Task: estimate the ωB97X-D3(BJ) result for gaseous SiH2Me⁻ (singlet, anion of: dihydrido(methyl)silicon).
Answer: Si-H distance (center to ligand) 1.543 Å, Si-C distance 1.962 Å, C-Si-H angle 97 degrees and H-Si-H angle 95 degrees

Q: What does r2SCAN-D4//ωB97X-D3(BJ) give for the gas-phase dissociative electron attachment e⁻ + Al(OiPr)3 → Al(OiPr)2 + OiPr⁻ (remark: not checked against measurements)?
A: The thermochemical threshold energy at 0 K is 3.05 eV.

Q: What does r2SCAN+rVV10 give for the reaction N-H* + HfCp(NMe2)3 → N-Hf(C5H5)(NMe2)2* + HNMe2 (HfCp(NMe2)3 = (cyclopentadienyl)tris(dimethylamido)hafnium) on AlN(0001) with three NH2 and one NH3 per four surface Al atoms (1.00 nm² supercell) (remark: the polar slab has an unscreened field)?
A: The lower bound on the transition state's imaginary frequency is 769 cm-1 and the zero-point correction to the transition-state energy (relative to the separated reactants) is -0.05 eV.

Task: estimate the r2SCAN+rVV10 with HSE06 band edges result for Ar_i in 2H-tungsten diselenide (dopant-favourable growth limit, μ_Ar − μ_Ar(elemental) = 0 eV) (remark: a lower state may be missing; not converged with the cell's size; not checked against measurements).
Answer: formation energy with Fermi level at valence band top (charge 0) 3.60 eV and formation energy with Fermi level in mid gap 3.60 eV